formula & space group & system & functional & remark & surface energy per unit area [J m⁻²] \\
\hline
CsPbAs & R3m & (010) surface, 15.3 Å film & HSE06 & - & 0.29 \\
HfSb2 & I4/mcm & (101) surface, 11.3 Å film & r2SCAN+SOC & doubtful: it includes the strain energy of another functional's geometry & 1.01 \\